compound	space group	system	theory	result
Ti2Ta2Ru3Cu	R3m, rhombohedral	(11-20) slab, 6.6 Å film	MACE-MPA-0 (machine-learned potential)	specific surface energy 2.0 J m-2
Ir4Ni2Pd3	Immm, orthorhombic	-	DFT-r2SCAN	DOS within ~0.4 eV of EF 1.427 states/eV per atom; enthalpy of mixing ΔH_mix from the I4/mmm end members Ir4Ni5 and Ir4Pd5 32.08 meV per atom